Simulation summary

compound	symmetry	case	functional	remark	surface energy [J/m²]
tetragonal PtGe2O6(1 0 0) surface	P4_2/mnm	-	r2SCAN	-	1.53
InNb3O6	P-62m	(0001) surface	r2SCAN	-	0.07
rhombohedral CrSn3Ge3Te7(02-21) surface	R3	-	r2SCAN	-	0.22
tetragonal Sc4SbO4(AsO4)3(1 1 0) surface	P-4m2	-	r2SCAN	-	0.94
CdAl2SiP4	Pc	(210) surface	r2SCAN+rVV10	-	0.92
orthorhombic LaPrNi8Ru2(1 1 1) surface	C222	-	r2SCAN	-	1.89
rhombohedral Al2(CN2)3(11-20) surface	R-3c	-	r2SCAN	-	0.65
tetragonal BaSO4(1 1 6) surface	I4_1/amd	-	r2SCAN	perhaps lowered by a distortion	0.49
cubic Mn7O8(1 0 0) surface	Fm-3m	-	r2SCAN+U	may be polar	0.83
SmNi4Si	Cmmm	(110) surface, no spin	r2SCAN	-	1.88
phenacite-type Zn2GeO4(10-10) surface	-	-	r2SCAN	-	1.12
tetragonal CsRu2Sb2(0 0 1) surface	I4/mmm	-	r2SCAN+rVV10	-	0.43
cubic Lu6Nb2C7(1 0 0) surface	Fm-3m	-	r2SCAN	-	1.33
monoclinic Cd30SnSe21S11(0 1 0) surface	Cm	-	r2SCAN+rVV10	perhaps lowered by a distortion	0.71
orthorhombic MnMoN2(1 1 4) surface	Pbcm	-	r2SCAN	-	2.27
Au7Cd	I4/mmm	(112) surface	r2SCAN	-	0.92
triclinic CsAgTe(1 0 0) surface	P-1	-	r2SCAN+rVV10	-	0.28
orthorhombic ZnSnN2	Pna21	(110) surface	r2SCAN	may be polar	1.60
SrSnAs2	I4/mcm	(110) surface	r2SCAN+rVV10	-	0.67
Nb9O21(PO4)	I-4	(101) surface	r2SCAN	may be polar	1.04
tetragonal Pt2CuAl(1 1 4) surface	I4/mmm	-	r2SCAN+rVV10	-	2.26
tetragonal Sc5Os4In(2 1 0) surface	P4/m	-	r2SCAN	-	2.08
tetragonal Zr2Bi(1 1 6) surface	I4/mmm	-	r2SCAN+rVV10	-	1.45
Ca3Ta4O12F2	R-3m	(0001) surface	r2SCAN	-	1.41